Calculated properties

Within rev-vdW-DF2//r2SCAN+rVV10, the reaction O-Ta(NMe2)4* + H2 → O-TaH(NMe2)3* + HNMe2 (co-reactant's ligand exchange; following O-H* + Ta(NMe2)5 → O-Ta(NMe2)4* + HNMe2; the grafted Ta is bonded to one O of the surface) on α-cristobalite SiO2(101) surface with 4.9 single silanol groups/nm² (simulation box cross-sectional area: 1.63 nm2) (remark: r2SCAN+rVV10 missed its lab check on barriers) is found to have an activation barrier (from the adsorbed state) of 0.96 eV, a transition-state energy (relative to the separated reactants) of 0.90 eV, a reverse barrier (from the adsorbed products) of 1.02 eV and an overall barrier (largest rise from any state to a later one, desorption included) of 1.00 eV.